When Bi2PS2 in C2/m is calculated with PBEsol, the formation energy from the elements is -0.2 eV per atom.
When C8H18P2O4 in C2/m is calculated with HSE06+D3(BJ) (remark: doubtful: it includes the strain energy of another functional's geometry), the formation energy from the elements is -0.4 eV per atom.
When InGaAl3Sb5 in Cm is calculated with PET-OMat-S+D3(BJ) (machine-learned potential), the formation energy from the elements is -0.1 eV per atom.
When Ti2MoGa2 in P4/mbm is calculated with r²SCAN, the formation energy from the elements is -0.4 eV per atom.
When FeNb2Ga2 in P4/mbm is calculated with rSCAN (remark: doubtful: it includes the strain energy of another functional's geometry), the formation energy from the elements is -0.2 eV per atom.
When Cd6SSe4Te in P3m1 is calculated with PET-OMat-S (machine-learned potential), the formation energy from the elements is -0.4 eV per atom.
When Nb2InSn3 in Fdd2 is calculated with r²SCAN+rVV10 (remark: doubtful: it includes the strain energy of another functional's geometry), the formation energy from the elements is -0.1 eV per atom.
We ran LDA on BeFe2Si in Fm-3m (remark: doubtful: it includes the strain energy of another functional's geometry) and found that its formation energy from the elements is -0.5 eV per atom.
When In4Al3P5Bi2 in R3m is calculated with r²SCAN, the formation energy from the elements is -0.1 eV per atom.
When Cu6MoO8 in Pm-3 is calculated with PBEsol, the formation energy from the elements is -0.8 eV per atom.
We ran PBEsol on UPd2Sn2 in I4/mmm and found that its formation energy from the elements is -0.2 eV per atom.
When BaMgAg2Al in I-4m2 is calculated with PBEsol, the formation energy from the elements is -0.2 eV per atom.
When MnCo2PdNi4 in P-4m2 is calculated with LDA (remark: doubtful: it includes the strain energy of another functional's geometry), the formation energy from the elements is 0.1 eV per atom.
We ran PBEsol on Ti2SiWC4 in P3m1 and found that its formation energy from the elements is 0.0 eV per atom.
We ran r²SCAN+rVV10 on CoNi4 in I4/mmm and found that its formation energy from the elements is 0.0 eV per atom.
When CaAsP in Pna21 is calculated with mBEEF (remark: doubtful: it includes the strain energy of another functional's geometry), the formation energy from the elements is -0.7 eV per atom.
When ScAg2Zn in Fm-3m is calculated with PET-MAD-S 1.6 (machine-learned potential), the formation energy from the elements is -0.2 eV per atom.
We ran SevenNet-l3i5 (machine-learned potential) on CaGeAs2O8 in C2/m and found that its formation energy from the elements is -1.7 eV per atom.
We ran LDA on HgZn3S3Te in R3m (remark: doubtful: it includes the strain energy of another functional's geometry) and found that its formation energy from the elements is -0.6 eV per atom.
When Co5NiIn6 in Cmmm is calculated with PBEsol, the formation energy from the elements is 0.1 eV per atom.
We ran PET-OMAD-S (machine-learned potential) on Ga2AlB2P5 in R3m and found that its formation energy from the elements is -0.2 eV per atom.
When SrMgSn2O6 in R3 is calculated with vdW-DF-C09 (remark: doubtful: it includes the strain energy of another functional's geometry), the formation energy from the elements is -2.3 eV per atom.
We ran HSE06 on TaWTi2C4 in C2/m and found that its formation energy from the elements is -0.7 eV per atom.
We ran SevenNet-0 (machine-learned potential) on Nb2Co8NiGa in P3m1 and found that its formation energy from the elements is -0.1 eV per atom.